Simulation summary

Q: What does DFT (r2SCAN) give for GaRh4La2Si3 in #115?
A: The Re(ε) at 633 nm is -2.0 and the imaginary part of the dielectric function at 633 nm is 14.

Task: estimate the DFT (r2SCAN) result for PtLaGeO in #129.
Answer: Re(ε) at 633 nm 7.7 and imaginary part of the dielectric function at 633 nm 4.8

Task: estimate the DFT (r2SCAN) result for Sr3Ag2Ga7 in R-3m.
Answer: Re(ε) at 633 nm -12 and imaginary part of the dielectric function at 633 nm 20

Q: What does r2SCAN+rVV10 give for Y4Te3 in #220?
A: The Re(ε) at 633 nm is -4.2 and the imaginary part of the dielectric function at 633 nm is 12.

Q: What does DFT (r2SCAN) give for Co3La2 in #64?
A: The Re(ε) at 633 nm is 2.2 and the imaginary part of the dielectric function at 633 nm is 28.

Q: What does DFT (r2SCAN) give for Bi2RhSc6 in #189?
A: The Re(ε) at 633 nm is 3.2 and the imaginary part of the dielectric function at 633 nm is 12.

Task: estimate the DFT (r2SCAN) result for Ti2NiCu in P4/mmm.
Answer: Re(ε) at 633 nm 1.5 and imaginary part of the dielectric function at 633 nm 9.6

Task: estimate the DFT (r2SCAN) result for In7Pt4Y3 in #12.
Answer: Re(ε) at 633 nm -9.1 and imaginary part of the dielectric function at 633 nm 19

Q: What does r2SCAN+rVV10 give for Sn3TeSe8 in #166?
A: The Re(ε) at 633 nm is 13 and the imaginary part of the dielectric function at 633 nm is 5.3.

Task: estimate the DFT (r2SCAN) result for Zr2NiPdAg2In2 in P-4m2.
Answer: Re(ε) at 633 nm 3.6 and imaginary part of the dielectric function at 633 nm 13

Q: What does r2SCAN+rVV10 give for PtPd3Ba8 in #166?
A: The Re(ε) at 633 nm is -0.68 and the imaginary part of the dielectric function at 633 nm is 10.

Q: What does DFT (r2SCAN) give for PtFeMn2 in #119?
A: The Re(ε) at 633 nm is 8.7 and the imaginary part of the dielectric function at 633 nm is 23.